Simulation summary

## V3MnC2 (Pc), (21-2) surface
DFT (r2SCAN) results
surface energy: 2.7 J/m²

## Co2 In1 Ti1 (P6₃/mmc, No. 194), (0001) surface plane
DFT (r2SCAN) results
surface energy: 1.9 J/m²

## ordered Hg₀.₅Cd₀.₅O (Pnnm, No. 58), (111) surface plane
r²SCAN+rVV10 results
surface energy: 0.9 J/m²

## Ag2MgSiTe4 (I-4), (110) surface
r²SCAN+rVV10 results
surface energy: 0.5 J/m²

## La1 Li2 O6 V2 (P4/mmm, No. 123), (112) surface plane
DFT (r2SCAN) results
surface energy: 1.2 J/m²

## Rb3AsSe4 (Pnma), (001) surface
DFT (r2SCAN) results
surface energy: 0.2 J/m²

## Mn7 Nb4 Zr2 (R3̄m, No. 166), (011̄5) surface plane
DFT (r2SCAN) results
surface energy: 2.3 J/m²

## BiCuSe2 (P3m1), (0001) surface
r²SCAN+rVV10 results
remark: may be polar
surface energy: 0.3 J/m²

## LiAlW2N4 (Pnnm), (010) surface
DFT (r2SCAN) results
surface energy: 2.4 J/m²

## Be1 Fe4 Si1 V2 (P4/mmm, No. 123), (111) surface plane, no spin
DFT (PBEsol) results
surface energy: 3.6 J/m²

## Y7Zn2H10 (I4/mmm), (001) surface
DFT (PBEsol) results
surface energy: 1.5 J/m²

## GeO2 (Pa-3), (111) surface
DFT (r2SCAN) results
surface energy: 0.8 J/m²